First-principles data

compound  system  method  remark  result
bare Cu(111) slab  reaction [C6H6N]* + AlCl3 → Cl* + [C6H6N]AlCl2 at a full inhibitor layer of aniline (bound by aniline → C6H6N* + ½ H2; 5.4 per nm²), 1.48 nm² slab cell, gas phase at 10 Pa  transition-state theory on rev-vdW-DF2//r2SCAN+rVV10  not checked against measurements; a lower path may exist; a surface atom is drawn up, over an unknown barrier; an inhibitor lifts off the surface, over an unknown barrier; from a constrained structure, not a true saddle; includes a rearrangement of the surface; the final products' energy is unknown; with estimated vibrations  log₁₀ of the net reaction rate per surface site (s⁻¹) at 150 °C, side reactions ignored -22.2; log₁₀ of the net reaction rate per surface site (s⁻¹) at 250 °C, side reactions ignored -17.8; log₁₀ of the net reaction rate per surface site (s⁻¹) at 350 °C, side reactions ignored -14.8
bare Mo(110) slab  reaction MoO2Cl2 → MoO2Cl2* (between the inhibitors) at a full inhibitor layer of hexanethiol (bound by HexSH → C6H13S* + ½ H2; 5.9 per nm²), 1.54 nm² supercell  optB88-vdW//r2SCAN+rVV10  not checked against measurements; other bonds change too; the inhibitors move aside, over an unknown barrier  reaction energy with the products still adsorbed, referenced to the separated reactants -2.29 eV